{"compound": "K2CdGeSe4", "space_group": "I-42m", "method": "HSE06", "volume [Å³ per atom]": 28}
{"compound": "HgZnS2", "space_group": "Cm", "system": "(010) surface, 9.8 Å film", "method": "GAM", "remark": "doubtful: it includes the strain energy of another functional's geometry", "surface energy [J/m²]": 0.3}
{"compound": "CsCl-type RhIn", "space_group": "Pm-3m", "system": "Cr substituting for Rh, 1 in 16", "method": "LDA", "remark": "doubtful: it includes the strain energy of another functional's geometry", "substitution energy [eV]": 2.1}
{"compound": "rhombohedral Cr2ZnC", "space_group": "No. 166", "method": "r²SCAN", "lattice constant a [Å]": 2.823, "lattice constant c [Å]": 19.11, "density [g/cm³]": 6.849, "mean distance to the nearest neighbour [Å]": 2.126, "shortest distance between two atoms [Å]": 1.939}
{"compound": "hexagonal Ni6CuGe", "space_group": "No. 187", "system": "substitutional platinum impurity at the nickel site (PtNi) (site 1 of 2), site fraction 1/18", "method": "HSE06", "remark": "doubtful: it includes the strain energy of another functional's geometry", "substitution energy [eV]": -1.2}
{"compound": "monoclinic In6N2P3As", "space_group": "No. 8", "system": "neutral phosphorus monovacancy (VP) (site 1 of 2), 36-atom simulation cell", "method": "r²SCAN", "mean outward shift of the defect site's first shell of neighbours [Å]": -0.195, "largest shift of a host atom [Å]": 0.451}
{"compound": "cubic HfZrRuRh", "space_group": "No. 216", "system": "(110)-oriented surface, slab thickness = 4.6 Å", "method": "HISS+SOC", "computed band gap [eV]": 0.0}
{"compound": "orthorhombic Cu2HgGeS2Se2", "space_group": "No. 42", "system": "(110)-oriented surface, slab thickness = 11.2 Å", "method": "r²SCAN", "work function [eV]": 5.5}
{"compound": "PdPt3Au2Zn2", "space_group": "I4mm", "method": "PET-OMat-S (machine-learned potential)", "bulk modulus [GPa]": 169}
{"compound": "tetragonal Ru2ZnAl3", "space_group": "No. 123", "system": "(101)-oriented surface, slab thickness = 8.7 Å", "method": "PBEsol", "density of states within about 0.2 eV of the Fermi level [states/eV per atom]": 0.439}
{"compound": "BaRhPdSb2", "system": "slab model of the (100) surface, film thickness ~9 Å, plane indexed on the ordered lattice, Ir replacing the outermost Rh atoms", "method": "HSE06", "density of states within about 0.2 eV of the Fermi level [states/eV per atom]": 0.545}
{"compound": "triclinic Cu3Nb2O8", "space_group": "No. 2", "system": "(001)-oriented surface, slab thickness = 5.8 Å", "method": "r²SCAN+D3(BJ)", "remark": "not the ground state", "ionization energy [eV]": 6.6}